the yttrium iron ruthenium silicide Y2FeRuSi2 (P-4m2, tetragonal) was studied in DFT-r2SCAN, where its electrons per atom (filled shells, Si 3p) equals 3.1 and its band centre from the Fermi level (filled shells, Si 3p) equals -3.03 eV. Within DFT-r2SCAN, the Zr-Pd-Au compound ZrPd7Au4 (P-1, triclinic) is found to have an electrons per atom (filled shells, Zr 4d) of 2.7, a band centre from the Fermi level (filled shells, Zr 4d) of -3.45 eV, an electrons per atom (filled shells, Pd 4d) of 9.4, a band centre from the Fermi level (filled shells, Pd 4d) of -2.63 eV, an electrons per atom (filled shells, Au 5d) of 9.7 and a band centre from the Fermi level (filled shells, Au 5d) of -4.38 eV. Within DFT-r2SCAN, Ti5Si2C3 (R-3m) is found to have an electrons per atom (filled shells, Ti 3d) of 2.8, a band centre from the Fermi level (filled shells, Ti 3d) of -2.84 eV, an electrons per atom (filled shells, Si 3p) of 2.9, a band centre from the Fermi level (filled shells, Si 3p) of -3.25 eV, an electrons per atom (filled shells, C 2p) of 3.3 and a band centre from the Fermi level (filled shells, C 2p) of -3.51 eV. the rubidium lead molybdenum oxide RbPbMoO5 (C2/c, monoclinic) was studied in DFT-r2SCAN, where its electrons per atom (filled shells, Rb 4p) equals 6.0, its band centre from the Fermi level (filled shells, Rb 4p) equals -10.34 eV, its electrons per atom (filled shells, Pb 6s) equals 1.4, its band centre from the Fermi level (filled shells, Pb 6s) equals -6.73 eV, its electrons per atom (filled shells, Pb 6p) equals 0.9 and its band centre from the Fermi level (filled shells, Pb 6p) equals -4.69 eV. Within DFT-r2SCAN, Ti3Ru5P4 (Pm) is found to have an electrons per atom (filled shells, Ti 3d) of 2.9, a band centre from the Fermi level (filled shells, Ti 3d) of -2.36 eV, an electrons per atom (filled shells, Ru 4d) of 7.3, a band centre from the Fermi level (filled shells, Ru 4d) of -3.08 eV, an electrons per atom (filled shells, P 3p) of 3.5 and a band centre from the Fermi level (filled shells, P 3p) of -5.43 eV. the calcium platinum phosphide Ca6PtP2 (P-62m, hexagonal) was studied in r²SCAN+rVV10, where its electrons per atom (filled shells, Pt 5d) equals 9.4, its band centre from the Fermi level (filled shells, Pt 5d) equals -3.01 eV, its electrons per atom (filled shells, P 3p) equals 5.0 and its band centre from the Fermi level (filled shells, P 3p) equals -2.73 eV. the iron palladium antimonide Fe4Pd15Sb (P4/mmm, tetragonal) was studied in DFT-r2SCAN, where its electrons per atom (filled shells, Fe 3d) equals 6.3, its band centre from the Fermi level (filled shells, Fe 3d) equals -4.18 eV, its electrons per atom (filled shells, Pd 4d) equals 9.3, its band centre from the Fermi level (filled shells, Pd 4d) equals -2.98 eV, its electrons per atom (filled shells, Sb 5s) equals 1.6 and its band centre from the Fermi level (filled shells, Sb 5s) equals -9.97 eV. Within DFT-r2SCAN, the Zr-Ta-Fe compound Zr3TaFe4 (P4/mmm, tetragonal) is found to have an electrons per atom (filled shells, Zr 4d) of 3.2, a band centre from the Fermi level (filled shells, Zr 4d) of -2.23 eV, an electrons per atom (filled shells, Ta 5d) of 4.0, a band centre from the Fermi level (filled shells, Ta 5d) of -2.69 eV, an electrons per atom (filled shells, Fe 3d) of 6.9 and a band centre from the Fermi level (filled shells, Fe 3d) of -1.77 eV. the thallium protactinium chloride Tl6PaCl12 (R-3, rhombohedral) was studied in r²SCAN+rVV10, where its electrons per atom (filled shells, Cl 3p) equals 5.3 and its band centre from the Fermi level (filled shells, Cl 3p) equals -2.39 eV. Within DFT-r2SCAN, Hf3CP2 (P-3m1) is found to have an electrons per atom (filled shells, Hf 5d) of 3.0, an electrons per atom (filled shells, C 2p) of 3.4, a band centre from the Fermi level (filled shells, C 2p) of -3.71 eV, an electrons per atom (filled shells, P 3p) of 3.8 and a band centre from the Fermi level (filled shells, P 3p) of -4.38 eV. the sodium thallium indium chloride NaTl2In3Cl6 (C2/m, monoclinic) was studied in r²SCAN+rVV10, where its electrons per atom (filled shells, Cl 3p) equals 5.5 and its band centre from the valence band top (filled shells, Cl 3p) equals -2.99 eV. Within r²SCAN+rVV10, K2SnS3 (potassium trithiostannate) (P-1, triclinic) is found to have an electrons per atom (filled shells, K 3p) of 6.0, a band centre from the valence band top (filled shells, K 3p) of -12.56 eV, an electrons per atom (filled shells, Sn 5s) of 1.1, a band centre from the valence band top (filled shells, Sn 5s) of -7.73 eV, an electrons per atom (filled shells, Sn 5p) of 2.0 and an electrons per atom (filled shells, S 3p) of 4.9. Within DFT-r2SCAN, the lanthanum platinum copper germanide La2PtCu3Ge4 (P-4m2, tetragonal) is found to have an electrons per atom (filled shells, La 5d) of 2.3, a band centre from the Fermi level (filled shells, La 5d) of -2.72 eV, an electrons per atom (filled shells, La 4f) of 0.2, a band centre from the Fermi level (filled shells, La 4f) of -1.97 eV, an electrons per atom (filled shells, Pt 5d) of 9.0 and a band centre from the Fermi level (filled shells, Pt 5d) of -3.66 eV. hollandite-type Ir4KO8 (C2/m, monoclinic) was studied in DFT-r2SCAN, where its electrons per atom (filled shells, K 3p) equals 6.0, its band centre from the Fermi level (filled shells, K 3p) equals -14.24 eV, its electrons per atom (filled shells, Ir 5d) equals 6.8, its band centre from the Fermi level (filled shells, Ir 5d) equals -3.47 eV, its electrons per atom (filled shells, O 2p) equals 4.9 and its band centre from the Fermi level (filled shells, O 2p) equals -5.57 eV. the Ta-Mn-Co compound Ta4MnCo (I422, tetragonal) was studied in DFT-r2SCAN, where its electrons per atom (filled shells, Ta 5d) equals 4.0, its band centre from the Fermi level (filled shells, Ta 5d) equals -2.13 eV, its electrons per atom (filled shells, Mn 3d) equals 5.8, its band centre from the Fermi level (filled shells, Mn 3d) equals -2.39 eV, its electrons per atom (filled shells, Co 3d) equals 7.8 and its band centre from the Fermi level (filled shells, Co 3d) equals -2.28 eV. Within r²SCAN+rVV10, NS3Te3Y8 (R-3m, rhombohedral) is found to have an electrons per atom (filled shells, Te 5p) of 4.5, a band centre from the Fermi level (filled shells, Te 5p) of -4.10 eV, an electrons per atom (filled shells, S 3p) of 4.5 and a band centre from the Fermi level (filled shells, S 3p) of -5.51 eV. Within r²SCAN+rVV10, C22H36N4O8 (P-1, triclinic) is found to have an electrons per atom (filled shells, C 2p) of 2.7, a band centre from the valence band top (filled shells, C 2p) of -5.34 eV, an electrons per atom (filled shells, H 1s) of 0.7, a band centre from the valence band top (filled shells, H 1s) of -5.99 eV, an electrons per atom (filled shells, O 2p) of 4.6 and a band centre from the valence band top (filled shells, O 2p) of -3.21 eV. Within r²SCAN+rVV10, the barium silver bismuth iodide Ba6AgBi2I3 (C2/m, monoclinic) is found to have an electrons per atom (filled shells, Bi 6p) of 5.0, a band centre from the Fermi level (filled shells, Bi 6p) of -1.80 eV, an electrons per atom (filled shells, I 5p) of 5.7 and a band centre from the Fermi level (filled shells, I 5p) of -5.20 eV. Within r²SCAN+rVV10, C4H13N3NiO6V2 (P-1, triclinic) is found to have an electrons per atom (filled shells, N 2p) of 4.0, a band centre from the valence band top (filled shells, N 2p) of -5.78 eV, an electrons per atom (filled shells, H 1s) of 0.6, a band centre from the valence band top (filled shells, H 1s) of -6.35 eV, an electrons per atom (filled shells, Ni 3d) of 8.3 and a band centre from the valence band top (filled shells, Ni 3d) of -1.59 eV. HO5SSc (C2/c, monoclinic) was studied in DFT-r2SCAN, where its electrons per atom (filled shells, Sc 3d) equals 1.1, its band centre from the valence band top (filled shells, Sc 3d) equals -3.25 eV, its electrons per atom (filled shells, H 1s) equals 0.3, its band centre from the valence band top (filled shells, H 1s) equals -4.81 eV, its electrons per atom (filled shells, S 3p) equals 1.2 and its band centre from the valence band top (filled shells, S 3p) equals -6.30 eV. Ba2La2O13Si4 (P-1, triclinic) was studied in DFT-r2SCAN, where its electrons per atom (filled shells, Si 3p) equals 0.9, its band centre from the valence band top (filled shells, Si 3p) equals -3.94 eV, its electrons per atom (filled shells, O 2p) equals 5.1 and its band centre from the valence band top (filled shells, O 2p) equals -2.15 eV. BaNb7O9 (P4/mmm) was studied in DFT-r2SCAN, where its electrons per atom (filled shells, Ba 5p) equals 5.9, its band centre from the Fermi level (filled shells, Ba 5p) equals -13.65 eV, its electrons per atom (filled shells, Nb 4d) equals 3.5, its band centre from the Fermi level (filled shells, Nb 4d) equals -3.60 eV, its electrons per atom (filled shells, O 2p) equals 4.9 and its band centre from the Fermi level (filled shells, O 2p) equals -6.22 eV. Within r²SCAN+rVV10, the indium molybdenum sulfide InMoS2 (P63/mmc, hexagonal) is found to have an electrons per atom (filled shells, In 5s) of 1.4, a band centre from the Fermi level (filled shells, In 5s) of -4.70 eV, an electrons per atom (filled shells, In 5p) of 1.6, a band centre from the Fermi level (filled shells, In 5p) of -4.01 eV, an electrons per atom (filled shells, Mo 4d) of 5.1 and a band centre from the Fermi level (filled shells, Mo 4d) of -4.54 eV. C6H8Cu2Mo3N6O10 (P-1, triclinic) was studied in r²SCAN+rVV10, where its electrons per atom (filled shells, O 2p) equals 4.7, its band centre from the valence band top (filled shells, O 2p) equals -4.18 eV, its electrons per atom (filled shells, N 2p) equals 3.0, its band centre from the valence band top (filled shells, N 2p) equals -6.04 eV, its electrons per atom (filled shells, H 1s) equals 0.6 and its band centre from the valence band top (filled shells, H 1s) equals -7.36 eV. the rubidium sodium uranium chloride RbNaUCl6 (P-31c, trigonal) was studied in r²SCAN+U, where its electrons per atom (filled shells, Rb 4p) equals 6.0, its band centre from the valence band top (filled shells, Rb 4p) equals -9.58 eV, its electrons per atom (filled shells, U 6d) equals 2.1, its electrons per atom (filled shells, U 5f) equals 2.7, its band centre from the valence band top (filled shells, U 5f) equals -0.76 eV and its electrons per atom (filled shells, Cl 3p) equals 5.4. the palladium gold telluride Pd7AuTe2 (I4/mmm, tetragonal) was studied in DFT-r2SCAN, where its electrons per atom (filled shells, Te 5p) equals 4.0 and its band centre from the Fermi level (filled shells, Te 5p) equals -4.96 eV. Within DFT-r2SCAN, AmF7Si (P21, monoclinic) is found to have an electrons per atom (filled shells, F 2p) of 5.6 and a band centre from the valence band top (filled shells, F 2p) of -5.01 eV. Within r²SCAN+U, Rb2HgNiF6 (Fm-3m) is found to have an electrons per atom (filled shells, F 2p) of 5.8 and a band centre from the valence band top (filled shells, F 2p) of -3.04 eV. ScZrGa4 (Immm) was studied in DFT-r2SCAN, where its electrons per atom (filled shells, Ga 4p) equals 2.3 and its band centre from the Fermi level (filled shells, Ga 4p) equals -3.95 eV. Within DFT-r2SCAN, ordered PdIn0.75Ga0.25 (R3, rhombohedral) is found to have an electrons per atom (filled shells, Ga 4s) of 1.2, a band centre from the Fermi level (filled shells, Ga 4s) of -6.42 eV, an electrons per atom (filled shells, Ga 4p) of 2.1 and a band centre from the Fermi level (filled shells, Ga 4p) of -3.47 eV. Within DFT-r2SCAN, the Zr-Pt-Zn compound ZrPt2Zn3 (P6/mmm, hexagonal) is found to have an electrons per atom (filled shells, Zr 4d) of 3.1, a band centre from the Fermi level (filled shells, Zr 4d) of -2.26 eV, an electrons per atom (filled shells, Pt 5d) of 9.2, a band centre from the Fermi level (filled shells, Pt 5d) of -3.70 eV, an electrons per atom (filled shells, Zn 3d) of 10 and a band centre from the Fermi level (filled shells, Zn 3d) of -7.59 eV. Within DFT-r2SCAN, the Ac-Pt-Pb compound AcPt2Pb (Pmma, orthorhombic) is found to have an electrons per atom (filled shells, Ac 6d) of 2.1, a band centre from the Fermi level (filled shells, Ac 6d) of -3.33 eV, an electrons per atom (filled shells, Ac 5f) of 0.5, a band centre from the Fermi level (filled shells, Ac 5f) of -3.03 eV, an electrons per atom (filled shells, Pt 5d) of 8.9 and a band centre from the Fermi level (filled shells, Pt 5d) of -3.23 eV.